gas-phase dissociative electron attachment e⁻ + GaMe(NHMe) → GaMe + NHMe⁻ by B2GP-PLYP-D3(BJ)//ωB97X-D3(BJ) (remark: not checked against measurements) -> thermochemical reaction threshold ΔE(0 K) 1.51 eV
H-loss channel forming NH2CHCH2NH2⁻ in DEA to gaseous H2NCH2CH2NH2, parent molecule: ethylenediamine by B2GP-PLYP-D3(BJ)//ωB97X-D3(BJ) (remark: not checked against measurements) -> thermochemical reaction threshold ΔE(0 K) 3.96 eV
gas-phase dissociative ionization e⁻ + Ga(NMe2) → Ga⁺ + NMe2 + 2 e⁻ by PBE0-D3(BJ)//ωB97X-D3(BJ) (remark: not checked against measurements) -> thermochemical reaction threshold ΔE(0 K) 9.04 eV
the gas-phase dissociative ionization e⁻ + GaMe(OtBu) → GaMe + OtBu⁺ (rearranged) + 2 e⁻ by ωB97M-V//ωB97X-D3(BJ) (remark: not checked against measurements) -> thermochemical reaction threshold ΔE(0 K) 8.14 eV
process GeCl3(g) + e⁻ → GeCl2(g) + Cl⁺(g) + 2e⁻ by r2SCAN-D4//ωB97X-D3(BJ) (remark: not checked against measurements) -> thermochemical reaction threshold ΔE(0 K) 15.15 eV
gas-phase ion-pair formation e⁻ + Mo(NtBu)2(OH)2 → Mo(NtBu)2(OH)⁺ + OH⁻ + e⁻ by r2SCAN-D4//ωB97X-D3(BJ) (remark: not checked against measurements) -> thermochemical reaction threshold ΔE(0 K) 9.67 eV
gas-phase dissociative electron attachment e⁻ + MoCp2H2 → MoCp2H + H⁻ by B2GP-PLYP-D3(BJ)//ωB97X-D3(BJ) (remark: not checked against measurements) -> thermochemical reaction threshold ΔE(0 K) 2.38 eV
the gas-phase dissociative electron attachment e⁻ + toluene → C7H7 (SMILES Cc1[c]cccc1) + H⁻ by CCSD(T)//ωB97X-D3(BJ) (remark: not checked against measurements) -> thermochemical reaction threshold ΔE(0 K) 4.07 eV
process MoF3Cl3(g) + e⁻ → MoF3Cl2(g) + Cl⁺(g) + 2e⁻ by B2GP-PLYP-D3(BJ)//ωB97X-D3(BJ) (remark: not checked against measurements) -> thermochemical reaction threshold ΔE(0 K) 14.71 eV
ion-pair production in the gas phase (e + Si(SiH3)Cl2 → Si(SiH3)Cl⁺ + Cl⁻ + e) by CCSD(T)//ωB97X-D3(BJ) (remark: not checked against measurements) -> thermochemical reaction threshold ΔE(0 K) 8.17 eV
ion-pair production in the gas phase (e + SnBr2I → SnBrI⁺ + Br⁻ + e) by CCSD(T)//ωB97X-D3(BJ) (remark: not checked against measurements) -> thermochemical reaction threshold ΔE(0 K) 7.28 eV
the gas-phase dissociative ionization e⁻ + Zn(OAc) → Zn⁺ + OAc + 2 e⁻ by B2GP-PLYP-D3(BJ)//ωB97X-D3(BJ) (remark: not checked against measurements) -> thermochemical reaction threshold ΔE(0 K) 11.34 eV
gas-phase DI process e⁻ + ZrCl(OH)3 → 2e⁻ + ZrCl(OH)2⁺ + OH by CCSD(T)//ωB97X-D3(BJ) (remark: not checked against measurements) -> thermochemical reaction threshold ΔE(0 K) 12.35 eV
Cl-loss channel forming GeCl3⁻ in DEA to gaseous GeCl4 by PBE0-D3(BJ)//ωB97X-D3(BJ) (remark: not checked against measurements) -> thermochemical reaction threshold ΔE(0 K) -0.03 eV
gas-phase dissociative electron attachment e⁻ + MgCl(SMe) → Mg(SMe)⁻ + Cl by B2GP-PLYP-D3(BJ)//ωB97X-D3(BJ) (remark: not checked against measurements) -> thermochemical reaction threshold ΔE(0 K) 3.39 eV
F-loss channel forming SnI3⁻ in DEA to gaseous SnFI3 by B2GP-PLYP-D3(BJ)//ωB97X-D3(BJ) (remark: not checked against measurements) -> thermochemical reaction threshold ΔE(0 K) 0.50 eV
the gas-phase dissociative ionization e⁻ + Ge(OH)(acac) → Ge(OH) + acac⁺ (rearranged) + 2 e⁻, acac: acetylacetonato by r2SCAN-D4//ωB97X-D3(BJ) (remark: not checked against measurements) -> thermochemical reaction threshold ΔE(0 K) 12.47 eV
dissociative ionization of gaseous RuO(OH) by electron impact to give RuO + OH⁺ + 2 e⁻ by r2SCAN-D4//ωB97X-D3(BJ) (remark: not checked against measurements; a ground state's spin is unsure) -> thermochemical reaction threshold ΔE(0 K) 16.54 eV
the gas-phase dissociative electron attachment e⁻ + AlCl2(hfac) → AlCl(hfac) + Cl⁻, hfac: hexafluoroacetylacetonato by B2GP-PLYP-D3(BJ)//ωB97X-D3(BJ) (remark: not checked against measurements) -> thermochemical reaction threshold ΔE(0 K) 1.03 eV
gas-phase ion-pair formation e⁻ + Ga(dmae) → Ga⁺ + dmae⁻ + e⁻, dmae: 2-dimethylaminoethoxo by ωB97M-V//ωB97X-D3(BJ) (remark: not checked against measurements) -> thermochemical reaction threshold ΔE(0 K) 8.57 eV
the gas-phase dissociative electron attachment e⁻ + WCl(NH2) → WCl + NH2⁻ by CCSD(T)//ωB97X-D3(BJ) (remark: not checked against measurements; a ground state's spin is unsure) -> thermochemical reaction threshold ΔE(0 K) 3.46 eV
gas-phase dissociative ionization e⁻ + Rh(allyl)2 → Rh(allyl) + allyl⁺ + 2 e⁻ by ωB97M-V//ωB97X-D3(BJ) (remark: not checked against measurements) -> thermochemical reaction threshold ΔE(0 K) 10.51 eV
gas-phase dissociative electron attachment e⁻ + LaCp → La⁻ + Cp by B2GP-PLYP-D3(BJ)//ωB97X-D3(BJ) (remark: not checked against measurements; a ground state's spin is unsure; an atom's spin-orbit lowering may be too small) -> thermochemical reaction threshold ΔE(0 K) 4.00 eV
the gas-phase dissociative electron attachment e⁻ + PF3 → PF2 + F⁻ by r2SCAN-D4//ωB97X-D3(BJ) (remark: not checked against measurements) -> thermochemical reaction threshold ΔE(0 K) 2.23 eV
gas-phase dissociative ionization e⁻ + ZnEt(SH) → ZnEt⁺ + SH + 2 e⁻ by PBE0-D3(BJ)//ωB97X-D3(BJ) (remark: not checked against measurements) -> thermochemical reaction threshold ΔE(0 K) 10.58 eV
process TeCl4(g) + e⁻ → TeCl3(g) + Cl⁺(g) + 2e⁻ by ωB97M-V//ωB97X-D3(BJ) (remark: not checked against measurements) -> thermochemical reaction threshold ΔE(0 K) 15.45 eV
gas-phase dissociative ionization e⁻ + SiI(OMe) → Si(OMe) + I⁺ + 2 e⁻ by r2SCAN-D4//ωB97X-D3(BJ) (remark: not checked against measurements) -> thermochemical reaction threshold ΔE(0 K) 13.55 eV
process RhBr(CO)3(g) + e⁻ → Rh(CO)3(g) + Br⁺(g) + 2e⁻ by PBE0-D3(BJ)//ωB97X-D3(BJ) (remark: not checked against measurements) -> thermochemical reaction threshold ΔE(0 K) 14.93 eV
gas-phase DI process e⁻ + AlH3(NH3) → 2e⁻ + AlH3⁺ + NH3 by ωB97M-V//ωB97X-D3(BJ) (remark: not checked against measurements) -> thermochemical reaction threshold ΔE(0 K) 11.49 eV
the gas-phase dissociative ionization e⁻ + nBuNH2 → nPr + CH2NH2⁺ + 2 e⁻, parent molecule: butylamine by PBE0-D3(BJ)//ωB97X-D3(BJ) -> thermochemical reaction threshold ΔE(0 K) 9.67 eV
electron-induced dipolar dissociation (DD) of an isolated SrF molecule into Sr⁺ and F⁻ by ωB97M-V//ωB97X-D3(BJ) (remark: not checked against measurements) -> thermochemical reaction threshold ΔE(0 K) 7.82 eV
gas-phase ion-pair formation e⁻ + SeEtF → SeF⁻ + C2H5⁺ + e⁻ by PBE0-D3(BJ)//ωB97X-D3(BJ) (remark: not checked against measurements) -> thermochemical reaction threshold ΔE(0 K) 8.64 eV